- Rh4As4Te3Se (R3): SCAN0 mixing enthalpy with respect to P213 RhAsTe and P213 RhAsSe 18.64 meV atom⁻¹